First-principles data

m-HfO2 (011) slab in vacuum (P21/c, 8 cation layers), double-sided NH3 adsorption, 1 per side per 37 Å² cell by LDA on r2SCAN+rVV10 geometries (remark: not checked against measurements; sensitive to the arrangement of H) => absolute vacuum-level difference between the two surfaces 0.01 eV
unsupported 5-cation-layer Hf0.5Zr0.5O2 (101) slab cleaved from the tetragonal P42/nmc phase, indices defined for lattice constants 3.6, 3.6, 5.2 Å, hafnium and zirconium occupying alternate planes, double-sided adsorption with 3 HCl per side in a 45 Å² cell by LDA on r2SCAN+rVV10 geometries (remark: not checked against measurements; it may have no barrier to the lower form; sensitive to the arrangement of H; only metastable) => absolute vacuum-level difference between the two surfaces 0.34 eV
free-standing (001)-oriented anatase TiO2 film (I41/amd, 6 cation layers thick), double-sided adsorption, 8 H2O per side per (2×2) cell of 57 Å² by r2SCAN+rVV10 (remark: not checked against measurements; some molecules are loosely bound and turn easily; sensitive to the arrangement of H) => absolute vacuum-level difference between the two surfaces 0.00 eV, ionization potential change ΔI compared with the bare slab (bulk valence band top to vacuum level, both faces averaged) -0.80 eV
antipolar o-ZrO2 (100) film (Pbca, freestanding, 6 cation layers thick), planes indexed using lattice constants 10.1, 5.3, 5.1 Å, after adsorption of 1 H2O on each face of the 27 Å² cell by PBEsol on r2SCAN+rVV10 geometries (remark: not checked against measurements; sensitive to the arrangement of H) => absolute vacuum-level difference between the two surfaces 0.00 eV